Simulation summary

## chalcostibite copper antimony disulfide, at p = 8 GPa
HSE06 hybrid DFT results
computed bandgap energy: 1.48 eV
experiment: CuSbS2 (Pnma) at ambient pressure: band gap 1.5 eV (approximate)

## Ga2AlSbAs2 (Cm, monoclinic)
r2SCAN meta-GGA results
mass per unit volume: 4.894 g/cm^3
average distance from each atom to its closest neighbor: 2.487 Å
length of lattice vector a: 13.67 Å
b: 4.124 Å
lattice parameter c: 5.826 Å
cell angle beta (conventional cell): 115.1 degrees

## Cu2As (Fm-3m), on the lattice of Rh2As
HSE12 results
computed bandgap energy: 0.00 eV

## W2Mo2Si7Ge (I4mm), at 4.5 GPa
optB88-vdW results
average volume per atom: 13.8 Å^3/atom

## HfPtO4 (I41md)
HSE06 hybrid DFT results
remark: doubtful: it includes the strain energy of another functional's geometry
formation energy from the elements: -2.08 eV/atom

## CaCuF6 (R-3, rhombohedral), biaxial ε∥ = +1.6%, (0001) plane
r2SCAN meta-GGA results
computed bandgap energy: 0.00 eV

## Nb3Mo3Al2 (R32)
r2SCAN meta-GGA results
remark: doubtful
resistivity ρ at 300 K: 119.8 uOhm cm

## HfPt2Si2 (I4/mmm)
r2SCAN meta-GGA results
average volume per atom: 15.9 Å^3/atom